DFT results

- cubic ordered SnTe$_{0.25}$S$_{0.75}$ (space group #221): r2SCAN with spin-orbit coupling r2SCAN energy distance from E$_F$ to the closest Weyl or Dirac node 0.04 eV, Δk of the Weyl points nearest E$_F$ (r²SCAN) 0.00 Å⁻¹